DFT results

formula, symmetry, case, theory, remark, result
indium antimonide (InSb), -, "substitutional Gd on the In site, using elemental reference phases for the atomic chemical potentials", HSE06, an unsure finite-size correction; the guest's 4f shell is frozen; not checked against measurements, defect formation enthalpy with the Fermi energy at midgap -0.58 eV; favored charge state for the Fermi level at the gap center 0.00 e; formation energy in the 0 charge state with the Fermi level at the valence band maximum -0.58 eV
reaction Sc(MeCp)3* → Sc(cyclo[C(CH2)CHCHCHCH])(MeCp)2* + H* on Al/Sc-terminated Al3Sc(111) precovered with 6.9 H per nm², -, 2.03 nm² of surface per periodic cell, optB88-vdW//rev-vdW-DF2, "the same calculation in rev-vdW-DF2 missed its lab check on clean surfaces' barriers; the barrier may be too high, as the path starts above the reactants' lowest state; the search may have missed a lower arrangement of the layer; any barrier to entering the layer is left out", "E_a,app (from the gas-phase reactant) 0.05 eV"
NbAl3, I4/mmm, Be on Nb's site, RPBE on r2SCAN geometries, not checked against measurements, heat of solution of beryllium (references: bulk Be and bulk Nb) 3.49 eV
(110)-oriented MgF₂ surface, -, "ligand transfer F* + SOCl2 → Cl* + SOFCl, which hands Cl to a top Mg atom (originally bonded to 5 F), simulation cell with a 1.58 nm² cross-section parallel to the surface", r2SCAN+rVV10, not checked against measurements; the product has a lower form, reaction energy ΔE = E(separated products) − E(separated reactants) 1.13 eV; desorption energy of the gaseous reaction product 1.18 eV
"hydroxylated monoclinic ZrO2(-111), with 4.5 bridging OH per nm²", -, "surface Zr atom (bonded to 6 O, and to C of the adsorbate; 1.6 Å below the adsorbate-free surface's top heavy atom) beside intact adsorbed Ru(EtCp)2, coverage 0.75 per nm²", r2SCAN on r2SCAN+rVV10 geometries, -, "ground-state Bader charge of Zr 2.62 e; net Bader charge of the core-ionized zirconium atom, core-hole charge included 2.66 e"
hydrogen interstitial (H_i) in a-In-Ga-Zn-O with In:Ga:Zn = 1:3:2, -, -, r2SCAN + transition-state theory, "a learned potential made the glass; the activation energy is too high, to judge by measurements", "standard deviation across samples of the Arrhenius activation energy of defect diffusion, charge state +1, 100 to 400 °C 0.16 eV"
"H adsorbed on clean Ag(111), coverage 27.8 nm⁻²", -, simulation cell with a 0.86 nm² cross-section parallel to the surface, r2SCAN+rVV10, "a rebuilt layer, which a real surface needn't reach", "mean QTAIM (Bader) atomic charge in the starting surface, surface Ag subsequently bonded to 3 added H 0.02 e; final-state mean Bader charge of surface silver bonded to 3 added H 0.19 e; ⟨d(Ag–Ag)⟩ of the intact back bonds before modification for surface Ag bonded to 3 of the added H atoms 2.880 Å; avg. Ag-Ag back bond length, modified surface, intact bonds, surface Ag with 3 added H 2.896 Å"
"Al(CH₃)* → Al* + CH₃* (Ni₂Al₃(101̄1), Al-terminated)", -, -, rev-vdW-DF2, this method puts whole depositions too far uphill, reaction energy for separately adsorbed reactants and products -0.22 eV